Simulation summary

DFT-PBEsol gives PbMo6S8 [R-3, rhombohedral] (-1.2% biaxial strain in the (0001) plane) (remark: doubtful) an electronic density of states near the Fermi level (within about 0.4 eV) of 0.456 states/eV per atom. DFT-PBE gives MnFe6Co [P4/mmm] (P4/mmm order with 100% unlike pairs) an electronic density of states near the Fermi level (within about 0.4 eV) of 0.971 states/eV per atom, a spin polarization near the Fermi level of 26.96 %, a maximum spin magnetic moment on a single atom of 2.373 μ_B and a relative energy vs. the P4/mmm ordering with 0% heteroatomic pairs of 7.146 meV/atom. PBE+D3(BJ) gives W3NbSe8 [Pmm2, orthorhombic] (-1% biaxial strain in the (010) plane) (remark: doubtful) an electronic density of states near the Fermi level (within about 0.4 eV) of 0.273 states/eV per atom. DFT-PBE predicts that CoSe2 (cobalt diselenide) [Pa-3, cubic] (on the lattice of CoTe2) has an electronic density of states near the Fermi level (within about 0.4 eV) of 0.806 states/eV per atom, a spin polarization near the Fermi level of -4.95 % and a maximum spin magnetic moment on a single atom of 1.140 μ_B. DFT (LDA) predicts that Pb2Si4C3Ge3 [P3m1, trigonal] has an electronic density of states near the Fermi level (within about 0.4 eV) of 0.208 states/eV per atom. DFT-PBE gives ordered Ta0.5Nb0.5Al3 [C2, monoclinic] an electronic density of states near the Fermi level (within about 0.4 eV) of 0.161 states/eV per atom. rSCAN gives Ta3CN2 [C2/m, monoclinic] (+1% uniaxial strain along [100]) an electronic density of states near the Fermi level (within about 0.4 eV) of 0.342 states/eV per atom. rev-vdW-DF2 gives Ag2CuSn [Pm] an electronic density of states near the Fermi level (within about 0.4 eV) of 0.257 states/eV per atom. DFT (LDA) predicts that Nb3WSi8 [Immm] has an electronic density of states near the Fermi level (within about 0.4 eV) of 0.288 states/eV per atom. DFT (LDA) predicts that Fe (elemental iron) [I4/mmm, tetragonal] (+0.8% uniaxial strain along [100]) has an electronic density of states near the Fermi level (within about 0.4 eV) of 1.325 states/eV per atom, a maximum spin magnetic moment on a single atom of 1.399 μ_B, a strain energy of 1.505 meV/atom and a σ (uniaxial, tension positive) of 4.352 GPa. Experimentally, unstrained Fe (γ, Fm-3m) has an ordered moment of 0.7 μB (for Fe, neutron diffraction). optB88-vdW predicts that Ni (nickel) [Fm-3m, cubic] (spins ferromagnetic) has an electronic density of states near the Fermi level (within about 0.4 eV) of 1.513 states/eV per atom, a spin polarization near the Fermi level of -63.87 % and a maximum spin magnetic moment on a single atom of 0.607 μ_B. When Ni (fcc, Fm-3m) is measured, the ordered moment is 0.6 μB (for Ni, 0 K, neutron diffraction). r2SCAN+D3(BJ) predicts that Mo3TaS8 [Imm2, orthorhombic] (+3% biaxial strain in the (010) plane) has an electronic density of states near the Fermi level (within about 0.4 eV) of 0.239 states/eV per atom, a strain energy of 26.56 meV/atom and a direction-averaged in-plane stress σ_ip (positive for tension) of 7.656 GPa.